First-principles data

We ran PW91 on Ti3Ta2NbC6 in C2/m and found that its N(E) within ~0.4 eV of E_F is 0.315 states/eV per atom.
When a neutral Ga-on-S antisite in CuGaSSe in I212121 (32-atom cell) is calculated with PBEsol, the average nearest-neighbor outward relaxation at the defect site is 0.139 Å and the maximum host-atom displacement is 0.406 Å.
When La2Sn in P6_3/mmc is calculated with PBE, the lattice parameter a is 5.674 Å, the unit-cell parameter c is 6.941 Å, the ρ is 6.804 g/cm³, the average nearest-neighbor distance is 3.341 Å and the shortest interatomic distance is 3.276 Å.
Measurements on GaAs (F-43m) find a formation enthalpy of -17.7 kcal/mol (298 K). When wurtzite GaAs is calculated with LDA (remark: doubtful: it includes the strain energy of another functional's geometry), the E_form is -0.31 eV per atom.